Q: What does r2SCANh give for CaIn2O4 in P21/c?
A: The ΔEf is -2.1 eV atom⁻¹.

Q: What does r2SCAN+DMFT at 600 K with a fixed double counting give for MgMnGe in P4/nmm?
A: The DMFT-calculated visible light transmission (VLT) through a 10 nm metal layer is 28 %, the energy gap of the paramagnetic phase in the DMFT optical-response calculation is 0.0 eV, the DMFT optical conductivity integrated up to 0.5 eV, normalized to the band-structure value is 87 %, the optical absorption coefficient α at λ = 5000 nm (DMFT) is 16.9 per μm, the R(5000 nm) from DMFT is 74 % and the DMFT solar absorptance of a flat surface is 49.5 %.

Task: estimate the HSE06 result for ZrSnSe4 in P-3m1.
Answer: V/N 29 Å³/atom

Task: estimate the r²SCAN result for Zr6CoAs2 in P-62m.
Answer: intrinsic resistivity at 300 K 62 μΩ·cm

Task: estimate the r2SCAN+U result for pseudobrookite-type Sc2TiO5.
Answer: V/N 13 Å³/atom

Q: What does r2SCAN+U give for Li11Mn13O32 in C2/m?
A: The ΔEf is -2.0 eV atom⁻¹.

Task: estimate the HSE06 result for yttrium indate in I2_12_12_1.
Answer: ΔEf -2.6 eV atom⁻¹

Task: estimate the r2SCAN+U result for Na2Ni7O14 in P-1.
Answer: bulk elastic modulus 68 GPa

Task: estimate the r²SCAN result for the Zr6NiBi2(10-10) surface in P-62m (NM calculation).
Answer: E_vac − EF 3.9 eV

Task: estimate the r²SCAN result for the Th3Mn(010) surface in Cmcm.
Answer: E_vac − EF 3.3 eV

Q: What does HSE06 give for SrSn3O2F10 in C2/m?
A: The theoretical minimum direct band gap is 5.42 eV and the theoretical SOC-corrected band gap is 5.42 eV.

Task: estimate the r²SCAN result for Y2Ir2In in Immm.
Answer: ΔEf -0.9 eV atom⁻¹